compound & symmetry & system & theory & remark & result \\
\hline
ZrB2 & P6/mmm & dissolved Ga, rich limits set by the pure elements or spontaneous vacancies, ignoring other compounds & RPBE on r2SCAN geometries & the same calculation in r2SCAN missed its lab check; may not be converged with the cell's size; this route is in doubt & Zr-rich equilibrium activation enthalpy of diffusion via V_Zr, with its most stable site as the zero of energy 12.71 eV; equilibrium activation energy for diffusion by the Zr vacancy mechanism, relative to its most stable site (B-rich limit) 6.22 eV \\
cubic CZr & Fm-3m & Ti impurity, rich limits set by the pure elements or spontaneous vacancies, ignoring other compounds & PBEsol on r2SCAN geometries & the same calculation in r2SCAN missed its lab check; this route is in doubt & Zr-rich equilibrium activation enthalpy of diffusion via V_Zr, with its most stable site as the zero of energy 12.06 eV; equilibrium activation energy for diffusion by the Zr vacancy mechanism, relative to its most stable site (C-rich limit) 11.09 eV \\